Computed values

Calculations on Au on Al's site in α-Al2O3 in R-3c (charge -1, spin 1/2, about C1 symmetry, nucleus: O with 3 Al at 1.78 to 1.90 Å and 1 Au at 2.42 Å, 2.42 Å from the atom with the most spin) with hybrid DFT (HSE06) yield a ¹⁷O isotropic hyperfine coupling constant of 6.95 MHz, an anisotropic ¹⁷O hyperfine coupling constant b (A∥ = a + 2b) of 0.58 MHz, a quadrupolar coupling constant χ of oxygen-17 of 3.25 MHz, an EFG asymmetry parameter η of 0.58, a spin-up minus spin-down electron count in the atom's Voronoi cell of -0.008 electrons and a N<sub>s</sub>↑ − N<sub>s</sub>↓ in the atom's PAW sphere of -0.001 electrons.
Calculations on the titanium–boron complex (Ti<sub>Mg</sub>–B<sub>Mg</sub>) in rocksalt magnesium monoxide (charge +2, spin 1/2, about C1 symmetry, nucleus: O with 1 Ti at 1.97 Å and 4 Mg at 2.03 to 2.12 Å, 1.97 Å from the atom with the most spin) with DD-PBE0 on HSE06 geometries yield a ¹⁷O isotropic hyperfine coupling constant of 3.24 MHz, an anisotropic ¹⁷O hyperfine coupling constant b (A∥ = a + 2b) of -0.91 MHz, a quadrupolar coupling constant χ of oxygen-17 of 1.10 MHz and a spin-up minus spin-down electron count in the atom's Voronoi cell of 0.000 electrons.
With r²SCAN on HSE06 geometries, we obtain for C on O's site next to Sc on Hf's site in monoclinic HfO2 in P21/c (charge +1, spin 1, on the O site with 3 Hf at a mean 2.08 Å, about C1 symmetry, nucleus: O with 3 Hf at 2.05 to 2.12 Å, 2.74 Å from the atom with the most spin) (remark: the ground state is unsure; in a test radical the isotropic part was over 25% off the all-electron value) a ¹⁷O isotropic hyperfine coupling constant of -9.14 MHz and an anisotropic ¹⁷O hyperfine coupling constant b (A∥ = a + 2b) of -4.13 MHz.
Calculations on Ta on Hf's site in HfZrO4 in Pc (polar orthorhombic phase, Hf and Zr in alternate (001) planes, charge 0, spin 1/2, about C1 symmetry, nucleus: O with 1 Hf at 2.12 Å, 2 Zr at 2.15 to 2.24 Å and 1 Ta at 2.23 Å, 2.23 Å from the atom with the most spin) with r²SCAN on HSE06 geometries (remark: in a test radical the isotropic part was over 25% off the all-electron value) yield a ¹⁷O isotropic hyperfine coupling constant of -2.92 MHz and an anisotropic ¹⁷O hyperfine coupling constant b (A∥ = a + 2b) of -3.13 MHz.
Calculations on the hydrogen–chlorine complex (H<sub>i</sub>–Cl<sub>O</sub>) in monoclinic zirconium(IV) oxide in No. 14 (charge +1, spin 1/2, on the O site with 3 Zr at a mean 2.09 Å, about C1 symmetry, nucleus: O with 4 Zr at 2.15 to 2.25 Å, 2.17 Å from the atom with the most spin) with r²SCAN on HSE06 geometries (remark: this charge is never the stable one; in a test radical the isotropic part was over 25% off the all-electron value) yield a ¹⁷O isotropic hyperfine coupling constant of -2.13 MHz and an anisotropic ¹⁷O hyperfine coupling constant b (A∥ = a + 2b) of -2.91 MHz.
Calculations on the iron–beryllium complex (Fe<sub>Ga</sub>–Be<sub>Ga</sub>) in monoclinic gallium sesquioxide (charge -1, spin 5/2, on the Ga site with 4 O at a mean 1.84 Å and the Ga site with 6 O at a mean 2.00 Å, about C1 symmetry, nucleus: O with 3 Ga at 1.86 to 2.08 Å and 1 Fe at 2.07 Å, 2.07 Å from the atom with the most spin) with PBEsol on HSE06 geometries yield a ¹⁷O isotropic hyperfine coupling constant of -10.2 MHz, an anisotropic ¹⁷O hyperfine coupling constant b (A∥ = a + 2b) of -2.89 MHz, a quadrupolar coupling constant χ of oxygen-17 of -2.55 MHz and a spin-up minus spin-down electron count in the atom's Voronoi cell of 0.097 electrons.